DFT results

Q: What does RPBE//r2SCAN+rVV10 give for the reaction Sn* + 4 F* + 3 NH3(g) → Sn vacancy + SnF(NH2)3(g) + 3 HF(g) at a top Sn atom (originally bonded to 5 O and 1 F) on fluorinated rutile SnO2(110), with 9.3 F per nm² (1.29 nm² cell) (remark: r2SCAN+rVV10 missed its lab check on which materials etch; sensitive to the slab's thickness)?
A: The total reaction energy per atom removed is 4.14 eV.

Task: estimate the r2SCAN result for a Ga atom (with a share of the trapped electrons; neighbours O at 1.89, 1.90 and 1.94 Å; nearest metal Ga at 2.49 Å; 1.51 Å from the defect) at an O vacancy (charge 0; the missing O was bonded to 3 Ga; nearest metals Ga at 1.5 Å, Ga at 1.5 Å, Ga at 2.4 Å, Ga at 2.9 Å and Ga at 3.3 Å) in a-GaZnO (Ga:Zn = 5:1) (remark: such values missed their lab check; a learned potential made the glass).
Answer: C_Q(⁷¹Ga) -20.0 MHz and EFG tensor asymmetry 0.25

Task: estimate the rev-vdW-DF2 result for an ordered monolayer of the sulfonic acid C12H26O3S (R-SO3H → RSO3* + ½ H2, R = dodecyl) on clean Pt(111) (3.75 molecules per nm², 1 per cell).
Answer: number of gauche defects in the tails 0 per cell, average number of molecule–surface bonds 2 per molecule and average O–Pt bond length (molecule–surface) 2.14 Å

Q: What does r2SCAN on HSE06 geometries give for the Mn<sub>Ga</sub>–Sc<sub>Ga</sub> pair in wurtzite gallium nitride in P6<sub>3</sub>mc (charge +2, spin 1, about Cs symmetry, nucleus: Ga with 4 N at 1.92 to 2.06 Å, 3.27 Å from the atom with the most spin, mean of 2 alike) (remark: the isotropic part lacks core polarization; in a test radical the isotropic part was over 25% off the all-electron value)?
A: The A<sub>iso</sub>(⁶⁹Ga) is 28.3 MHz and the Ga-69 dipolar hyperfine constant A<sub>dip</sub> (A∥ = A<sub>iso</sub> + 2A_dip) is 1.76 MHz.

Q: What does harmonic transition-state theory on RPBE//rev-vdW-DF2 give for the reaction Rh(EtCp)* → Rh* + (EtCp)* on Rh(100) (remark: DFT didn't follow the whole path)?
A: The log10 of the rate constant of the forward reaction in s⁻¹ at 200 °C is -5.1, the log10 of the rate constant of the forward reaction in s⁻¹ at 300 °C is -2.1, the log10 of the rate constant of the forward reaction in s⁻¹ at 400 °C is 0.0 and the common logarithm of the rate constant of the back reaction in s⁻¹ per site, at 300 °C and unit coverages is -0.6.

Q: What does HSE06 give for Ru<sub>Zn</sub> in wurtzite zinc oxide in P6<sub>3</sub>mc (remark: a charge may not be stable)?
A: The highest stable charge state is 3 e.

Task: estimate the r2SCAN-D4//ωB97X-D3(BJ) result for the gas-phase dissociative electron attachment e⁻ + Cr(CO)4(NCMe) → Cr(CO)4⁻ + MeCN (NCMe: acetonitrile) (remark: not checked against measurements).
Answer: thermochemical threshold at 0 K -0.49 eV

Q: What does r2SCAN give for vacancy-mediated rhodium diffusion in Ni<sub>3</sub>Si (trinickel silicide) in Pm-3m (on Ni's site, paired with a vacancy of Ni) (remark: not checked against measurements)?
A: The solute–vacancy binding enthalpy at 0 K (positive when the pair is bound) is 0.10 eV.

Task: estimate the r2SCAN ΔSCF on r2SCAN+rVV10 geometries result for a surface Hf atom (bonded to 5 O, and to O of the adsorbate; 0.9 Å below the adsorbate-free surface's top heavy atom) beside intact adsorbed hexafluoroacetylacetone (enol) on bare monoclinic HfO2(001) (coverage 0.95 per nm²) (remark: its lab check passed, but had no case like this; the surface is metastable, as it has a lower form; at best metastable, as a reacted form is lower; a bond of the surface opens; less sure for a transition metal in a compound).
Answer: Hf 4f7/2 CLS relative to the substrate component 0.14 eV, initial-state contribution to the substrate-referenced hafnium 4f7/2 binding-energy shift 0.02 eV and Hf 4f7/2 final-state shift vs. the substrate line 0.12 eV

Task: estimate the harmonic transition-state theory on r2SCAN+rVV10//rev-vdW-DF2 result for the elementary step Cu(C<sub>2</sub>H<sub>5</sub>)* → Cu(C<sub>2</sub>H<sub>4</sub>)* + H* on the Al/Cu-terminated η2-CuAl(001) surface, with cell axes ordered b < c < a (remark: the same calculation in rev-vdW-DF2 missed its lab check on barriers; the barrier may be too low, as DFT didn't follow the whole path).
Answer: log10 of the rate constant of the forward reaction in s⁻¹ at 200 °C 4.4, log10 of the rate constant of the forward reaction in s⁻¹ at 300 °C 6.0, log10 of the rate constant of the forward reaction in s⁻¹ at 400 °C 7.0 and common logarithm of the rate constant of the back reaction in s⁻¹ per site, at 300 °C and unit coverages 8.6

Task: estimate the RPBE result for the N<sub>S</sub>–W<sub>Mo</sub> pair in molybdenite (molybdenum disulfide) in P6<sub>3</sub>/mmc (2H polytype, at the measured lattice, charge 0, Cs symmetry, local vibrational mode: the 3rd highest of 3).
Answer: harmonic frequency ω 537 cm-1

Q: What does rev-vdW-DF2 give for the reaction Mo(C<sub>6</sub>H<sub>6</sub>)(CO)<sub>3</sub>* + O* → Mo(C<sub>6</sub>H<sub>6</sub>)(CO)<sub>2</sub>* + CO<sub>2</sub>* on Mo(110) precovered with 9.1 O per nm² (1.75 nm² cell) (remark: this method missed its lab check on clean surfaces' barriers; the barrier may be far too high, as the path may not begin at the reactant's lowest pose)?
A: The activation energy E<sub>a</sub> (reference: reactants adsorbed separately) is 4.49 eV.

Task: estimate the r2SCAN result for an O atom (bonded to 2 Ga; 1.76 Å from the defect) at interstitial H (charge +1; as a hydroxyl; nearest metals Ga at 2.5 Å, Ga at 2.6 Å, In at 2.7 Å, Ga at 3.2 Å and Ga at 3.4 Å) in a-InGaO (In:Ga = 1:5) (remark: such values missed their lab check; a learned potential made the glass; includes a lasting rearrangement of the glass).
Answer: ¹⁷O quadrupole coupling constant (C_Q) 4.75 MHz and EFG tensor asymmetry 0.60

Q: What does r2SCAN give for an O atom (bonded to 2 In and 2 Zn; 2.66 Å from the defect) at interstitial H (charge -1; as a hydroxyl; nearest metals Zn at 2.2 Å, Zn at 2.5 Å, Zn at 2.6 Å, In at 2.8 Å and In at 2.9 Å) in a-InZnO (In:Zn = 1:2) (remark: such values missed their lab check; a learned potential made the glass; it may ionize in a larger cell; metals trap two of the electrons, and in HSE06 such forms are almost never as stable as charge +1; the sign means little, as η is near 1)?
A: The ¹⁷O quadrupole coupling constant (C_Q) is -2.76 MHz and the EFG tensor asymmetry is 0.92.

Q: What does PBEsol ΔSCF on r2SCAN+rVV10 geometries give for a C atom (bonded to 3 H and C) of intact adsorbed BuNH2 on hydroxylated m-ZrO<sub>2</sub>(-111) at a bridging OH coverage of 4.5 nm⁻² (coverage 0.75 per nm²) (remark: its lab check passed, but had no case like this; a bond of the surface opens)?
A: The C 1s BE (vs. E<sub>vac</sub> of the adsorbate-free surface, one-point calibration to experiment) is 289.45 eV.

Task: estimate the r2SCAN ΔSCF on r2SCAN+rVV10 geometries result for a C atom (in C2H6N; bonded to 3 H and N; one of 2 alike) of reacted ZrCp(NMe2)3 (split into C9H17FN2Zr (with F from the slab, with no bond to the surface) and C2H6N (on Si)) on α-cristobalite-type SiO<sub>2</sub>(101) with a surface fluorine concentration of 4.9 × 10¹⁸ atoms m⁻² (coverage 0.61 per nm²) (remark: not checked against measurements; other products may be lower).
Answer: ΔBE(C 1s) relative to C bound to 3 H and N in CpZr(NMe2)3 vapor 0.43 eV, initial-state part of the C 1s shift (relative to C bonded to 3 H and N in gaseous ZrCp(NMe2)3) 0.96 eV and core-hole screening (final-state) term of the C 1s binding energy shift w.r.t. C with 3 H and one N neighbors in gas-phase CpZr(NMe2)3 -0.53 eV